{"compound": "inward diffusion of H at the Ru(0001) surface", "system": "the most weakly bound atom of an adsorbed layer of 10.5 H atoms/nm² (6 per cell), with the others left on the surface, from its most stable site up to 2.15 Å deep to that 2.15 to 4.3 Å deep", "method": "r²SCAN+rVV10 on rescaled rev-vdW-DF2 geometries", "remark": "not checked against measurements; not the effective barrier, as the route passes a lower minimum that would trap the atom", "E_TS − E_IS without zero-point energy [eV]": 0.72}